Q: What does r2SCAN+rVV10 give for the (103) face of intermetallic BaGaBi₂ (space group I4/mmm)?
A: The vacuum work function is 3.89 eV.

Q: What does the study of adsorption in BEEF-vdW (on RPBE's structures) give for the (101) face of scandium tungsten silicide ScWSi (space group Pnma) (slab: large)?
A: The standard deviation of the carbon adsorption energy over the BEEF-vdW ensemble is 0.18 eV, the standard deviation of the oxygen adsorption energy over the BEEF-vdW ensemble is 0.31 eV and the BEEF-vdW ensemble standard deviation of E_ads(C) − E_ads(O) is 0.29 eV.

Task: estimate the DFT-r2SCAN result for the holmium aluminum silicide Ho₂Al₃Si₂ (space group C2/m).
Answer: calculated density 5.93 g/cm³, energy relative to the most stable decomposition products -7 meV per atom and density of states at the Fermi level 0.27 per eV per atom

Task: estimate the derived from HSE06, and from the study of doping limits (r2SCAN, against HSE06's band edges) result for GeSeS (space group I2₁2₁2₁).
Answer: width of the Fermi-level window between the doping limits 2.49 eV

Q: What does a hydrogen-like model (on r2SCAN's band mass) give for Sn on In's site in InGaN2 (space group Pmc21) (remark: a hydrogen-like estimate)?
A: The donor level below the CBM (HSE06) is 0.01 eV and the deepest defect energy level above the VBM or below the CBM, whichever is closer (DFT-HSE06) is 0.01 eV.

Q: What does r2SCAN+U give for the thallium manganese fluoride Tl₂Mn₃F₈ (space group Cmmm)?
A: The maximum atomic magnetic moment μ_max is 4.23 μB, the saturation magnetisation μ_0M_s is 0.00 T and the energetic preference for ferromagnetism over the lowest-lying alternative ordering is -22 meV per magnetic atom.

Q: What does RPBE give for the (101̄0) face of rhodium indium tin boride Rh₆In₃Sn₂B₂ (space group P6̄2m)?
A: The DFT (RPBE) adsorption energy for H* is -0.37 eV, the RPBE Ead(OH) is 0.06 eV and the DFT-RPBE adsorption energy of atomic hydrogen minus that of OH is -0.44 eV.

Q: What does DFT-r2SCAN give for the (001) face of Mn₃Ge₅Br₁₆ (space group C2/m)?
A: The specific surface energy is 0.02 J m⁻².

Task: estimate the r2SCAN+rVV10 result for ordered GaTe₀.₂₅Se₀.₇₅ (space group P6₃mc).
Answer: incompressibility 30 GPa

Task: estimate the r2SCAN+rVV10 result for a neutral Hg vacancy in HgCd4Te5 (space group R3m).
Answer: total magnetic moment change ΔM upon vacancy formation 0.00 μB

Q: What does DFT-HSE06 give for the magnesium indium gallium oxide MgInGaO₄ (space group R3m)?
A: The formation energy from the elements is -2.08 eV/atom.

As measured, Nb (Im-3m) has a cohesive energy of 733 kJ/mol (sublimation enthalpy at 298 K). As measured, Nb (bc cubic, Im-3m) has a density of 8.57 g/cm³ (293 K).
Task: estimate the DFT-r2SCAN result for columbium (no spin).
Answer: calculated density 8.57 g/cm³, energy of cohesion 6.43 eV/atom and density of states at the Fermi level 1.418 per eV per atom

When Ge (Fd-3m) is measured, the surface energy is 1.06 J/m² ({111} implied).
Task: estimate the r2SCAN+rVV10 result for the (100) surface of diamond-cubic Ge (space group Fd-3m).
Answer: specific surface energy 1.24 J m⁻²

Q: What does DFT-r2SCAN give for 6H-perovskite Ba₃ZnIr₂O₉?
A: The V/N is 13.6 A^3/atom.

Task: estimate the DFT-r2SCAN result for intermetallic AgIn (space group Pnma).
Answer: G 16 GPa and elastic modulus (E) 45 GPa

Task: estimate the DFT-r2SCAN result for the strontium vanadium oxide Sr₄V₄O₁₁ (space group C2).
Answer: maximum atomic magnetic moment μ_max 1.40 μB, saturation magnetisation μ_0M_s 0.00 T and energetic preference for ferromagnetism over the lowest-lying alternative ordering -26 meV per magnetic atom

Q: What does DFT-r2SCAN give for Ru3Rh13 (space group Amm2)?
A: The V/N is 13.7 A^3/atom.

Task: estimate the a hydrogen-like model (on r2SCAN's band mass) result for the Ga self-interstitial in gallium tin oxide Ga₄SnO₈ (space group C2/m) (remark: a hydrogen-like estimate).
Answer: donor CTL below the CB minimum 0.04 eV

Task: estimate the DFT-HSE06 result for Bi12NiIn3O28 (space group P1).
Answer: computed electronic band gap 1.75 eV

Task: estimate the DFT-r2SCAN result for the silver selenide AgSe₂ (space group Pa3̄).
Answer: formation energy from the elements -0.09 eV/atom

Q: What does DFT-r2SCAN give for B2 TiCo (space group Pm-3m)?
A: The calculated density is 6.65 g/cm³, the energy of cohesion is 5.11 eV/atom and the density of states at the Fermi level is 0.578 per eV per atom.

Q: What does derived from HSE06, and from the study of doping limits (r2SCAN, against HSE06's band edges) give for Mg4TiN4 (space group P-1)?
A: The width of the Fermi-level window between the doping limits is 2.12 eV.

Q: What does DFT-r2SCAN give for the (203̄) face of InSb₂S₄I (space group C2/m)?
A: The adsorption energy of intact CH₄ (r²SCAN) is -0.06 eV.

Q: What does DFT-HSE06 give for PbGeS₂ (space group Pmc2₁)?
A: The computed electronic band gap is 1.57 eV.